Al₂O₃ (0 1 0) surface in #15, 5.7 Å thick film
functional: rigid-ion Morse (force field)
surface energy: 2.30 J/m2
experiment: Al2O3 (phase not stated): mean surface energy 0.905 J/m² (face)

ordered YTe₀.₅Se₀.₅ in #194, I-on-Se substitution (I_Se), sublattice concentration 1/8
functional: r²SCAN
density of states within about 0.4 eV of the Fermi level: 0.405 states/eV per atom

Li₂LaBiSe₄ in #10, Cl-on-Se substitution (Cl_Se) (next to 2 Bi, 1 La and 3 Li), sublattice concentration 1/16
functional: r2SCAN+D3(BJ)
computed widest gap near the Fermi level: 1.313 eV
computed gap between filled and empty levels: 0.000 eV

Ni₂Cu (0 0 1) surface in #15, 6.1 Å thick film
functional: MACE-MPA-0 (machine-learned potential)
surface energy: 1.72 J/m2

Ba5Zn6 in P-6m2
functional: optB86b-vdW
remark: doubtful: it includes the strain energy of another functional's geometry
energy of formation: -0.19 eV/atom

Cd₅ZnS₃Se₃ in #8, neutral missing Cd atom (v_Cd) (site 2 of 5), 24-atom simulation cell, with respect to the elemental phases
functional: vdW-DF2
remark: doubtful: it includes the strain energy of another functional's geometry
defect formation energy: 2.35 eV

BaAuZn₂Ge in #107, neutral Zn antisite on the Ge site (Zn_Ge), 25-atom simulation cell, with respect to the elemental phases
functional: r²SCAN
defect formation energy: 0.68 eV

Fr₃K₂AgSbP in #160
functional: r²SCAN
shear modulus (Hill average): 7.51 GPa
Young's modulus (Hill average): 19.65 GPa
energy of mixing from Fr3K2AgSb2 and Fr3K2AgP2 in the R-3m structure: 0.978 meV/atom
Poisson's ratio (Hill average): 0.308
longitudinal speed of sound in a polycrystal: 2.275 km/s
transverse speed of sound in a polycrystal: 1.199 km/s

In₂B₂PAs₃ (0 1 0) surface in #8, 7.5 Å thick film
functional: PBEsol
ionization energy: 4.36 eV

Y₈SiBi₃Te₄ in #166, neutral Y antisite on the Te site (Y_Te) (site 1 of 2), 32-atom simulation cell, with respect to the elemental phases
functional: PET-OMat-S (machine-learned potential)
defect formation energy: 4.64 eV

LaY₂ScIn₄ (112̄0) surface in #166, 13.1 Å thick film
functional: LDA
work function: 3.73 eV

FeAs₄ in #12, C-on-As substitution (C_As) (next to 3 As and 1 Fe), sublattice concentration 1/24
functional: r²SCAN
substitution energy: 3.20 eV